DFT results

a-InZnO (In:Zn = 1:1), O atom (bonded to 2 In and 1 Zn; 1.81 Å from the defect) at interstitial H (charge +1; as a hydroxyl; nearest metals In at 2.6 Å, In at 2.7 Å, In at 2.8 Å, Zn at 3.0 Å and In at 3.1 Å) | DFT (r2SCAN) (remark: such values missed their lab check; a learned potential made the glass) | nuclear quadrupole coupling constant C_Q of ¹⁷O 3.80 MHz | quadrupolar asymmetry 0.66
a-InGaO (In:Ga = 1:1), O atom (bonded to 1 In and 2 Ga; 3.51 Å from the defect) at interstitial H (charge +1; as a hydroxyl; nearest metals In at 2.5 Å, Ga at 2.5 Å, Ga at 2.7 Å, Ga at 3.1 Å and Ga at 3.1 Å) | LAK on r²SCAN geometries (remark: such values missed their lab check; a learned potential made the glass; includes a lasting rearrangement of the glass; the sign means little, as η is near 1) | nuclear quadrupole coupling constant C_Q of ¹⁷O 3.60 MHz
S vacancy near the interface of amorphous SiO2 on monolayer MoS2, 1.5 Å into the monolayer MoS2 from interface 1, at a site bonded to 3 Mo, Fermi level at the VBM of monolayer MoS2, against orthorhombic S8 | r²SCAN+rVV10 (remark: one site in one model; a broken-symmetry spin state; not checked against measurements) | defect formation energy in charge state -1 4.34 eV
Ru(0001) slab with an ordered (2×2) overlayer of O adatoms in threefold hcp positions (¼ monolayer), surface Ru atom (bonded to 9 Ru, and to Cl of the adsorbate; 1.2 Å below the adsorbate-free surface's top heavy atom) beside intact adsorbed WOCl4, coverage 0.99 per nm² | RPBE ΔSCF on r²SCAN+rVV10 geometries (remark: its lab check passed, but had no case like this; at best metastable, as a reacted form is lower) | Ru 3d5/2 binding energy (referenced to the Fermi level, calibrated to one measured line) 279.67 eV | Ru 3d5/2 chemical shift referenced to the substrate's own Ru 3d5/2 line -0.33 eV
GaP (F-43m) with Ge on 1.56% of the P sites (3.9×10²⁰ cm⁻³), periodic array of neutral dopants, at the undoped r2SCAN lattice, no spin-orbit coupling | TASK on r²SCAN geometries (remark: the same calculation in HSE06 missed its lab check) | optical mass m_opt of the pristine host in the rigid-band approximation (RBA) at equivalent hole doping 0.423 m_0 | rigid-band unscreened plasma energy of the pristine host at equal hole density 1.12 eV
W(110) slab, initially bare, with Br surface coverage of 10.6 atoms per square nanometre, 0.85 nm² cell | RPBE//r²SCAN+rVV10 (remark: r2SCAN+rVV10 missed its lab check on level shifts) | vacuum level relative to the Fermi level 4.62 eV | change in work function from the unmodified surface -0.03 eV
amorphous In-Ga-Zn oxide (In:Ga:Zn = 1:3:6), O atom (of a hydroxyl; neighbours Zn at 1.97 Å (which has 4 O), Zn at 2.07 Å (4 O), In at 2.34 Å (6 O); H at 0.993 Å; 0.99 Å from the defect) at interstitial H (charge +1; as a hydroxyl; nearest metals Zn at 2.3 Å, Zn at 2.4 Å, Zn at 2.5 Å, Zn at 2.6 Å and In at 2.8 Å), 1 eV broadening, energy scale calibrated to ZnO's measured peak | r²SCAN with a full core hole (remark: not checked against measurements; a learned potential made the glass; includes a lasting rearrangement of the glass) | maximum cross-section σ_max of the 1st of 3 O K-edge absorption peaks 1.24 Mb | maximum cross-section σ_max of O K-edge absorption peak 2 of 3 0.46 Mb | oxygen K-edge X-ray absorption cross section at peak 3 of 3 0.41 Mb
amorphous InGaZnO4 with 6.9 OH per nm², band of the O-H stretch of hydrogen-bonded OH bonded to Ga and In (the higher in wavenumber of 2 such; one mode per cell) at the reacting site after the step O-H* + WF6 → O-WF5* + HF, 1.2 nm² cell | r²SCAN+rVV10 (remark: such values missed their lab check in r2SCAN+rVV10; one small patch, and a learned potential made the glass; the product may have lower forms) | ν̃_harm 3637 cm⁻¹ | harmonic wavenumber with deuterium substituted for hydrogen 2649 cm⁻¹
the reaction RuCl4* → RuCl3* + Cl* on Al-terminated RuAl(100) precovered with 14.9 Al per nm², 1.07 nm² cell | r²SCAN+rVV10//rev-vdW-DF2 (remark: the same calculation in rev-vdW-DF2 missed its lab check on clean surfaces' barriers; the saddle has no imaginary mode on a rigid slab; the layer is metastable; the saddle is mainly another motion than the bond's breaking; may be bound too weakly, as this method favours another spin) | transition-state energy referenced to the vapour-phase reactant -6.14 eV | transition-state destabilization relative to the clean surface, both energies referenced to the gas (positive = less stable) 0.33 eV
monoclinic zirconia, F interstitial neighboring Cl at the O position, in its lowest form at each charge | DFT (r2SCAN) (remark: not checked against measurements) | relaxation volume in charge state 0 8.5 Å³ | slope of the defect formation energy versus biaxial strain in the (001) plane (tensile positive) for charge state 0 -121 meV/% | strain derivative of the defect formation energy under uniaxial tension along [100], charge state 0 -6 meV/%
a-InGaZnO (In:Ga:Zn = 1:2:1), O atom (bonded to 2 In and 2 Ga; 3.89 Å from the defect) at interstitial H (charge +1; as a hydroxyl; nearest metals Zn at 2.3 Å, In at 2.4 Å, Ga at 2.6 Å, In at 2.6 Å and Ga at 2.8 Å) | DFT (r2SCAN) (remark: such values missed their lab check; a learned potential made the glass; the sign means little, as η is near 1) | nuclear quadrupole coupling constant C_Q of ¹⁷O -1.72 MHz | quadrupolar asymmetry 0.92
CH2OH* decomposition to CH2* and OH* over the Si-terminated (210) facet of HfSi (lattice parameters ordered b < c < a) | r²SCAN+rVV10//rev-vdW-DF2 (remark: not checked against measurements) | ΔE_rxn (species adsorbed separately) -1.73 eV